crystal  symmetry  method  result
Ba4Zn3Ga2  C2/m  r²SCAN  shear modulus 12.8 GPa; elastic modulus 32.7 GPa; Poisson ratio (ν) 0.28; ρ 5.24 g/cm^3; bulk modulus B 24.4 GPa; elastic anisotropy index Aᵁ 1.2
Pd5SbSe  P4/mmm  r²SCAN  interband contribution to ε_2 at 3 eV 10; interband contribution to ε_2 at 5 eV 6.0
AgCu6VMo5O24  P1  r²SCAN  electron band mass 44.00 m_0
Eu3Re2O10  C2/m  r²SCAN  total magnetic moment per atom 1.27 μ_B/atom